DFT results

formula	space group	functional	remark	energy relative to the composition-weighted average of NaAlF4 and NaGaF4 in their Cmcm forms [meV atom⁻¹]
AlF8GaNa2	Amm2, orthorhombic	r2SCAN meta-GGA	doubtful: the cell and its end members may not have kept one structure	5.229